When Ga6P3SbAs2 (space group Cm, #8) is calculated with PBEsol+D3(BJ), the energy of mixing from Ga2PAs and Ga2PSb in the Cm structure is 11.04 meV/atom.